DFT results

## Rh substituting for Nb in amorphous Ni$_{60}$Nb$_{40}$, mean of the per-site values
PBEsol on r2SCAN geometries results
remark: not checked against measurements; a learned potential made the glass; only 2 sites gave a value
substitution energy (against bulk Rh and bulk Nb): -0.30 eV

## h-zirconium ruthenium phosphide, geometry optimized at the r²SCAN level
r2SCAN + Boltzmann transport with a constant relaxation time results
remark: this method missed its lab check on Hall coefficients for a constant mean free path; a component's sign depends on the scattering that is assumed; so anisotropic that a polycrystal's value can lie far from the mean
ordinary weak-field Hall coefficient at 295 K (negative if electron-like) (field along a): -0.156 ×10⁻¹⁰ m³/C
ordinary weak-field Hall coefficient at 295 K (negative if electron-like) (field along c): 18.2 ×10⁻¹⁰ m³/C
ordinary weak-field Hall coefficient at 295 K (negative if electron-like) (averaged over directions): 5.97 ×10⁻¹⁰ m³/C

## wurtzite gallium(III) nitride (#186), $\mathrm{Mo_{Ga}}$, q = +1, S = 2/2, without phonon–carrier scattering, n$_{def}$ = 1×10²⁰ cm⁻³
HSE06 (partly with r2SCAN force constants) + T-matrix and Boltzmann transport results
remark: the same calculation in r2SCAN missed its lab check on dopants that give free carriers; the defect's scattering is probably a little low; leaves out scattering by the defect's spin or reorientation; from a small supercell, whose images affect the defect strongly
mean phonon-defect scattering rate (1 THz): 0.066 ns⁻¹
mean phonon-defect scattering rate (1.5 THz): 0.39 ns⁻¹
mean phonon-defect scattering rate (2 THz): 1.7 ns⁻¹
mean phonon-defect scattering rate (3 THz): 47 ns⁻¹
mean phonon-defect scattering rate (4 THz): 74 ns⁻¹
mean phonon-defect scattering rate (6 THz): 31 ns⁻¹

## nickel monoaluminide (#221), $\mathrm{B_{Al}}$
PBEsol + defect scattering theory results
remark: not checked against measurements; may not be converged with the cell's size
residual resistivity in the dilute limit: 3.25 μΩ cm per at.%

## Ru(0001), with a quarter layer of O in hcp hollows (2×2), F atom (bonded to H, and to Ru of the surface; donating an H bond to O) of intact adsorbed HF, coverage 0.99 per nm²
r2SCAN ΔSCF on r2SCAN+rVV10 geometries results
remark: not checked against measurements
core-level F 1s binding-energy shift (relative to F bonded to H in gaseous HF, after adding the adsorbate-free surface's work function): -2.65 eV
initial-state part of the F 1s shift (relative to F bonded to H in gaseous HF, after adding the adsorbate-free surface's work function): 1.27 eV
final-state (screening) part of the F 1s shift (relative to F bonded to H in gaseous HF, after adding the adsorbate-free surface's work function): -3.92 eV

## an isolated pair of neutral Cu and Rh atoms, lowest electronic state found
scalar-relativistic r2SCAN results
energy of the next electron configuration found above the lowest (0.3 Å apart): 0.45 eV
energy of the next electron configuration found above the lowest (0.4 Å apart): 0.19 eV
energy of the next electron configuration found above the lowest (0.45 Å apart): 0.50 eV
energy of the next electron configuration found above the lowest (0.6 Å apart): 0.66 eV
energy of the next electron configuration found above the lowest (0.7 Å apart): 0.62 eV
energy of the next electron configuration found above the lowest (0.8 Å apart): 0.59 eV

## the gas-phase ion-pair formation e⁻ + SnMe2I2 → SnMeI2⁻ + CH3⁺ + e⁻
PBE0-D3(BJ)//ωB97X-D3(BJ) results
remark: not checked against measurements
thermochemical threshold energy at 0 K: 9.55 eV

## m-HfO$_2$($\bar{1}$11) surface with mixed hydroxylation, 2.3 bridging and 2.3 terminal OH per nm², reaction (O)2Hf(C5H5)(NMe2)* + H2O → (O)2Hf(C5H5)(OH)* + HNMe2 (co-reactant's ligand exchange; following O-H* + HfCp(NMe2)3 → O-Hf(C5H5)(NMe2)2* + HNMe2 and then O-H* + O-Hf(C5H5)(NMe2)2* → (O)2Hf(C5H5)(NMe2)* + HNMe2; the grafted Hf is bonded to three O of the surface), cell cross-section 1.31 nm² parallel to the surface
r2SCAN+rVV10 results
Bader charge of the reacting N atom at the transition state: -1.21 e